{"compound": "SrCaPd2Ag2", "space_group": "Imm2", "method": "LAK", "theoretical energy band gap [eV]": 0.00}
{"compound": "CoPTa4", "space_group": "No. 97", "system": "C-on-P substitution, substitution level 1/4", "method": "GGA-PBEsol", "density of states within about 0.4 eV of the Fermi energy [states/eV per atom]": 0.710}
{"compound": "La2Pd6Zn(0001) surface", "space_group": "No. 164", "system": "thickness t = 11.7 Å", "method": "r²SCAN", "theoretical energy band gap [eV]": 0.00}
{"compound": "NbNi4Ti3", "space_group": "No. 107", "method": "HSE06", "theoretical energy band gap [eV]": 0.00}
{"compound": "CrHf2Si2(1 0 0) surface", "space_group": "No. 127", "system": "thickness t = 6.4 Å", "method": "HSE06", "theoretical energy band gap [eV]": 0.00}
{"compound": "CoGe2Hf3(1 0 0) surface", "space_group": "No. 62", "system": "thickness t = 5.3 Å", "method": "r²SCAN+rVV10", "γ_surf [J m⁻²]": 2.14}
{"compound": "HfZrAu2", "space_group": "P4mm", "method": "r²SCAN+rVV10", "density of states within about 0.4 eV of the Fermi energy [states/eV per atom]": 0.480}
{"compound": "SbSiV(1 0 0) surface", "space_group": "No. 129", "system": "thickness t = 3.5 Å", "method": "LDA", "remark": "doubtful: it includes the strain energy of another functional's geometry", "γ_surf [J m⁻²]": 1.83}